DFT results

Q: What does r2SCAN+rVV10 give for the (110) surface plane of Ga$_2$MgSiN$_4$ in I$\bar{4}$2m (remark: from the mean of two faces 0.9 eV apart)?
A: The E$_{vac}$ − E$_{CBM}$ (semilocal DFT) is 2.79 eV and the semilocal ionization energy is 6.12 eV.

Task: estimate the r2SCAN+rVV10 result for the (10$\bar{1}$) surface plane of Nb$_2$Te$_2$Se in P2$_1$/m.
Answer: work function Φ 4.8 eV

Q: What does r2SCAN+rVV10 give for SnHf$_3$O$_8$ in P2?
A: The compression modulus is 187 GPa.

Task: estimate the DFT-r2SCAN result for V$_{12}$Ag$_{11}$LiF$_{72}$ in C2/m.
Answer: volumetric mass density 3.71 g/cm^3, signed distance to the hull of all other phases (positive above) 11 meV per atom and cohesive energy 4.17 eV atom⁻¹

Task: estimate the DFT-r2SCAN result for the (10-11) surface of Zn3InGaO6 in R3m.
Answer: γ$_{surf}$ 1.1 J/m²

Q: What does DFT-r2SCAN give for the (0001) surface of Li2TiN2 in P-3m1?
A: The γ$_{surf}$ is 0.4 J/m².

Task: estimate the DFT-r2SCAN result for the (21$\bar{3}$0) surface plane of Pt$_5$Er in P6/mmm.
Answer: γ$_{surf}$ 1.7 J/m²

Task: estimate the r2SCAN+D4 result for HfNCl in R-3m.
Answer: volume 17 Å^3/atom

Task: estimate the DFT-r2SCAN result for the (111) surface plane of L21 Zn$_2$AuCu.
Answer: γ$_{surf}$ 1.2 J/m²

Task: estimate the r2SCAN, for its lowest face result for CuNb3O8 in P21/c.
Answer: specific surface energy 0.72 J/m² and surface ionization energy 6.64 eV

Task: estimate the DFT-r2SCAN result for Ti$_2$RhMn$_2$S$_8$ in C2/m.
Answer: largest site-resolved magnetic moment 3.74 μ_B, net magnetization 0.00 T and energy advantage of parallel spin alignment over the best alternative arrangement -86.2 meV per magnetic atom

Q: What does DFT-HSE06 give for NaGaTe₂ in I4/mcm, no. 140?
A: The calculated energy gap is 0.9 eV.

Q: What does r2SCAN+U+rVV10 give for V$_6$O$_{13}$ in C2/m?
A: The E$_f$ is -2.4 eV atom⁻¹.
In the lab, it shows a formation enthalpy of -1062 kcal/mol (298 K).

Task: estimate the DFT-r2SCAN result for RhSr$_2$O$_4$ in I4/mmm.
Answer: Wulff shape elongation 1, Wulff shape flatness 1.22, area fraction of the dominant facet family in the Wulff shape 39 %, surface energy weighted by Wulff facet area fractions 0.95 J/m², E$_f$ of a 5 nm nanoparticle -2.094 eV atom⁻¹ and contribution of {001} to the surface area of the equilibrium crystal shape (ECS) 39.3 %

Task: estimate the DFT-r2SCAN result for Sc$_{23}$Ba$_{24}$SbO$_{60}$ in Pm.
Answer: calculated energy gap 2.3 eV

Task: estimate the DFT-r2SCAN result for Rb24La7WSb16O48 in Cm (remark: the magnetic order is undecided).
Answer: largest site-resolved magnetic moment 0.32 μ_B and net magnetization 0.01 T